DFT results

4H-SiC (P6_3mc, #186), pair made of F at an interstitial site and a Be atom occupying a Si lattice site, 4H structure, net charge 0, Cs-symmetric geometry by HSE06 at r2SCAN's lattice -> bond length r(F–C) in the defect centre 1.476 Å, bond length r(Be–F) in the defect centre 1.520 Å
reaction Co(EtCp)2* → Co(EtCp)* + (EtCp)* on Si-terminated CoSi2(111) precovered with 5.4 Cl per nm², cell cross-section 1.49 nm^2 by rev-vdW-DF2 (remark: this method missed its lab check on clean surfaces' barriers; the saddle has no imaginary mode on a rigid slab; any barrier to entering the layer is left out; DFT didn't follow the whole path; the saddle is mainly another motion than the bond's breaking) -> energy of the activated complex relative to the reactant in the gas phase -0.16 eV
chlorinated m-HfO2(-111) with 9.2 Cl/nm², ligand transfer Cl* + HCOOH → HCOO* + HCl, which hands HCOO to a top Hf atom (originally bonded to 4 O and 3 Cl), 1.31 nm^2 surface supercell by ωB97M-V//r2SCAN+rVV10 (remark: not checked against measurements; includes the strain of a crowded layer) -> overall reaction energy for the lowest-energy surface structure found, separated reactants to separated products -0.50 eV
BAs (space group F-43m) doped with Te to 1.1×10²¹ cm⁻³ (3.12% substitution of As), periodically doped with neutral impurities, r2SCAN cell parameters from before doping, excluding SOC by r2SCAN meta-GGA (remark: the same calculation in HSE06 missed its lab check) -> optical effective mass of the undoped host in the rigid-band approximation at the same electron concentration 0.373 m0, unscreened free-carrier plasma energy from rigid filling of the undoped host's conduction bands to the same electron concentration 2.06 eV